* AuSiSb in Cc: r2SCAN+D4 mass per unit volume 8.14 g/cm3
* Hg7Te6I2 in Imm2: r2SCAN mass per unit volume 7.28 g/cm3, E_hull (compound itself excluded from the hull) 16 meV per atom, cohesive energy per atom 1.53 eV/atom
* In3TaSe4 in I-43m: r2SCAN+rVV10 mass per unit volume 5.93 g/cm3, E_hull (compound itself excluded from the hull) 168 meV per atom, cohesive energy per atom 3.92 eV/atom
* TlIO3 in R3m: r2SCAN+rVV10 mass per unit volume 7.08 g/cm3, E_hull (compound itself excluded from the hull) -3 meV per atom, cohesive energy per atom 3.08 eV/atom [lab value: density 6.8 g/cm³ (trigonal)]
* CsRbSnClF3 in Pnma: r2SCAN+rVV10 mass per unit volume 4.30 g/cm3, cohesive energy per atom 3.89 eV/atom
* Hg4SbF5 in C2: r2SCAN+rVV10 mass per unit volume 9.00 g/cm3, E_hull (compound itself excluded from the hull) 34 meV per atom
* Ti2TaN3 in Immm: r2SCAN mass per unit volume 8.92 g/cm3, E_hull (compound itself excluded from the hull) 87 meV per atom, cohesive energy per atom 6.93 eV/atom, density of states at the Fermi level 0.43 per eV per atom
* Ba3Si2O4Te3 in R3m: r2SCAN mass per unit volume 4.94 g/cm3, E_hull (compound itself excluded from the hull) 150 meV per atom, cohesive energy per atom 5.22 eV/atom
* SnO(SO4) in C2/c: r2SCAN+rVV10 mass per unit volume 4.23 g/cm3, cohesive energy per atom 4.54 eV/atom
* ScSn4 in Cmcm: PBEsol mass per unit volume 6.97 g/cm3, density of states at the Fermi level 0.56 per eV per atom
* NaLiAs2Te4 in R-3m: r2SCAN+rVV10 mass per unit volume 5.36 g/cm3, E_hull (compound itself excluded from the hull) 59 meV per atom, cohesive energy per atom 2.76 eV/atom
* Ac3CuCl3 in Pm-3m: r2SCAN+rVV10 mass per unit volume 6.17 g/cm3, E_hull (compound itself excluded from the hull) 107 meV per atom, cohesive energy per atom 4.42 eV/atom, density of states at the Fermi level 0.88 per eV per atom
* CaMgGe in P4/nmm: r2SCAN+rVV10 mass per unit volume 3.24 g/cm3, E_hull (compound itself excluded from the hull) 26 meV per atom, cohesive energy per atom 3.34 eV/atom
* CuBeP in P4/nmm: r2SCAN mass per unit volume 4.68 g/cm3, E_hull (compound itself excluded from the hull) 181 meV per atom, cohesive energy per atom 3.75 eV/atom, density of states at the Fermi level 0.11 per eV per atom
* BaMg4SiSb2 in R-3m: r2SCAN mass per unit volume 3.73 g/cm3, E_hull (compound itself excluded from the hull) 19 meV per atom, cohesive energy per atom 2.99 eV/atom
* ScHf3Sn2B4 in P3m1: r2SCAN mass per unit volume 9.75 g/cm3, cohesive energy per atom 6.24 eV/atom, density of states at the Fermi level 0.199 per eV per atom